First-principles data

AgZn2InO4 (I-42m), -3% uniaxial strain along [110] | BEEF-vdW (remark: without LO-TO splitting) | highest phonon wavenumber at q = 0 (without LO–TO splitting) 534 cm⁻¹
Pd$_4$AuIn (P-1) | SG4 | volume per atom 15.6 A^3/atom
CaAgGeSi$_2$ (I4mm) | PET-OMat-S (machine-learned potential) | elastic stiffness coefficient c$_{11}$ 59.49 GPa | elastic stiffness coefficient c$_{12}$ 76.93 GPa | elastic stiffness coefficient c$_{13}$ 53.21 GPa | elastic stiffness coefficient c$_{33}$ 103.0 GPa | elastic stiffness coefficient c$_{44}$ 20.23 GPa
La$_2$FeZnO$_6$ (R-3), at 10 GPa | GGA-PBEsol | magnetic moment per atom 0.20 Bohr magnetons per atom
RbO$_2$Cl (Cmcm), lattice fixed to that of CsO$_2$Cl | HISS+SOC | calculated energy band gap 5.20 eV
NbTaMo$_4$ (Cmm2) | HSE | formation energy from the elements -0.08 eV atom⁻¹
SrMgCdH$_6$ (P312) | r²SCAN | ε(0) 17.4
Zr2Fe (I4/mcm) | LAK | DOS within ~0.4 eV of E$_F$ 0.904 states/eV per atom
Ga4AlAs2Bi3 (Imm2) | r²SCAN | theoretical density 6.415 g/cm^3 | mean nearest-neighbour distance 2.554 angstrom | lattice parameter a 4.297 angstrom | cell length b 21.44 angstrom | unit cell dimension c 6.083 angstrom | avg. NN distance at the Bi site (4 neighbors) 2.723 angstrom
YHfAl (P4/nmm) | r2SCAN+SOC | DOS within ~0.2 eV of E$_F$ 0.881 states/eV per atom
CsAcF$_4$ (P4/mmm) | HSE | calculated energy band gap 8.05 eV
CuInPbTe3Se (P1) | DFT-LDA | volume per atom 30.0 A^3/atom
LiYNiSi (F-43m), lattice fixed to that of LiYPdSi | MACE-MPA-0 (machine-learned potential) | lowest zone-center optical phonon frequency (negative if imaginary) 131.9 cm⁻¹
orthorhombic NbWTi2Si4 (Pmm2, orthorhombic) | optB88-vdW | DOS within ~0.2 eV of E$_F$ 0.554 states/eV per atom
InGaAs2 (P4/nmm) | HSE | formation energy from the elements -0.02 eV atom⁻¹
CaNiN (P42/mmc) | HSE (remark: without LO-TO splitting) | highest phonon wavenumber at q = 0 (without LO–TO splitting) 854 cm⁻¹